Computed values

compound & theory & remark & energy of the proposed path's top above the adsorbed reactant [eV] \\
\hline
the reaction AlHBr* → AlH* + Br* on Mo(110) & optB88-vdW//rev-vdW-DF2 & the same calculation in rev-vdW-DF2 missed its lab check; a bond is so stretched that an adsorbate may be little more than its pieces; no saddle, as the path falls straight to the products & 0.04 \\